First-principles data

Compound; System; Method; Ground-state Bader charge of P [e]; P Bader charge variation ΔQ with respect to the perfect lattice [e]
zinc-blende InP; P_In-Cd_In pair, charge +1, atom: P with 4 P at 2.21 to 2.25 Å, part of the defect; r²SCAN; 0.07; 0.89